First-principles data

| crystal | space group | system | functional | remark | result |
|---|---|---|---|---|---|
| alpha-quartz silica | P3₂21 | substitutional Hg impurity at the Si site, charge -1, spin 1/2, about C2 symmetry, nucleus: Si with 4 O at 1.60 to 1.62 Å, 6.23 Å from the atom with the most spin, mean of 2 alike | r²SCAN on HSE06 geometries | - | Voronoi atomic spin population ρ 0.001 electrons |
| interstitial Be in amorphous TaB₂ | - | starting positions at the largest voids, after relaxation, mean over sites | r2SCAN | this method missed its lab check; a learned potential made the glass; some hops don't start from their lowest state; other atoms move most in some hops; single hops understate the barrier to diffusion | single-hop diffusion barrier, easiest hop 1.34 eV; solution energy at the saddle point of the lowest-barrier hop, relative to bulk Be 1.31 eV |
| an extra C atom in amorphous Ru80P20 | - | in one cell, at the highest saddle of the easiest endless path, with nearby atoms Ru 1.87, Ru 1.91, Ru 2.09, Ru 2.16, Ru 2.26, Ru 2.36 Å away, without zero-point energy | RPBE on rescaled r²SCAN geometries | not checked against measurements; for H in metallic glasses such barriers are mostly above the measured ones; a learned potential made the glass | EP per atom, from diamond 1.67 eV; Ea for diffusion 1.32 eV |
| initially clean TiN(100) after adsorption of 11.2 I atoms per nm² | - | reaction I(g) → I(surface), simulation cell with a 0.71 nm² cross-section parallel to the surface | rev-vdW-DF2//r²SCAN+rVV10 | not checked against measurements; a rebuilt layer, which a real surface needn't reach | avg. reaction energy, zero to current coverage -1.96 eV |